With transition-state theory on HSE06-D3(BJ)//r2SCAN+rVV10, we obtain for the reaction O-H* + Hf(NO3)4 → O-Hf(NO3)3* + HNO3 at a full inhibitor layer of (dimethylamino)trimethylsilane (bound by SiMe3(NMe2) + H* → SiC3H9* + C2H7N; 2.5 per nm²), less one molecule per cell, on amorphous HfO₂ with 6.7×10¹⁴ OH/cm² (1.19 nm² cell, gas at 10 Pa) (remark: not checked against measurements; from a constrained structure, not a true saddle; one patch of a glass that a learned potential made; the true top may be higher; with estimated vibrations) a base-10 logarithm of the per-site net rate in s⁻¹ at 150 °C, assuming no competing reactions of -3.1, a base-10 logarithm of the per-site net rate in s⁻¹ at 250 °C, assuming no competing reactions of 0.1 and a base-10 logarithm of the per-site net rate in s⁻¹ at 350 °C, assuming no competing reactions of 0.7.
Calculations on the reaction Ru(chd)(CO)2* + H2 → Ru(chd)(CO)2(H2) (which leaves the surface) on TiN(111), with a full layer of O in the places of the next N, and H on one O in three, carrying the product of Ru(chd)(CO)3 → Ru(chd)(CO)2* + CO (0.93 nm² cell) with r2SCAN+rVV10 (remark: not checked against measurements) yield an activation barrier from the adsorbed state of 0.57 eV, a transition-state level, with the zero of energy at the separated reactants of 0.45 eV, an adsorbed-product state energy with respect to the isolated reactants of -0.15 eV, a reaction energy to the fully separated products, referenced to the separated reactants of 0.65 eV and an E_des of the gaseous product of 0.80 eV.